First-principles data

r2SCAN gives a Ga atom (bonded to 4 O; 3.25 Å from the defect) at interstitial H (charge -1; as H on metal; nearest metals Ga at 1.6 Å, Zn at 1.8 Å, Ga at 2.9 Å, In at 3.0 Å and Ga at 3.2 Å) in amorphous InGaZnO4 (remark: not checked against measurements; a learned potential made the glass; usually not the lowest form at this charge; without the cell's charged background, about 0.2 eV higher per unit of positive charge; with the core hole its sign may differ) an initial-state Ga 1s binding-energy shift (relative to its element's mean in the defect-free film) of 0.02 eV and an initial-state Ga 1s binding-energy shift (relative to the same atom without the defect) of -0.12 eV.